We ran HSE on carbon substituting for nitrogen in monoclinic Al7BN8 (space group No. 8) (ordered alloy, 2a site coordinated by 1 B and 3 Al at an average distance of 1.83 Å) and found that its nearest-neighbour C–B distance, charge state 0 is 1.63 Å, its magnitude of the C displacement from its lattice site for defect charge 0 is 0.08 Å, its nearest-neighbour C–B distance, charge state -1 is 1.53 Å and its magnitude of the C displacement from its lattice site for defect charge -1 is 0.06 Å.

We ran ωB97M-V//ωB97X-D3(BJ) on the gas-phase DEA reaction GeH2(PH3) + e⁻ → GeH(PH3)⁻ + H (remark: not checked against measurements; a ground state's spin is unsure) and found that its thermochemical threshold E_th(0 K) is 2.39 eV.

When a top Al atom (originally bonded to 3 F and 3 O) carrying 2 H (the surface has 2 F fewer) on (0001) surface of fluorinated α-Al2O3, 10.2 F atoms/nm² (rebuilt surface structure, A_cell = 1.37 nm²) is calculated with r2SCAN+rVV10 (remark: a state may be metastable; the starting site has a lower form; the surface has many rebuilt forms, and lower ones may exist), the atoms-in-molecules (AIM) Bader charge of Al is 2.45 e, the total net charge on the ligands (Bader) is -1.55 e, the outward movement of the Al atom is -0.62 Å, the shortest aluminum–surface bond length is 1.77 Å and the number of surface bonds retained by the Al atom is 2.

When the reaction FC6H4NH2 → C6H5FN* + H* (by N-H scission) on pristine Mo(110) (1.12 nm² of surface per supercell) is calculated with optB88-vdW//r2SCAN+rVV10 (remark: r2SCAN+rVV10 missed its lab check on barriers), the ΔE‡ (from the adsorbed state) is 0.92 eV and the energy of the transition state with respect to the separated reactants is -1.85 eV.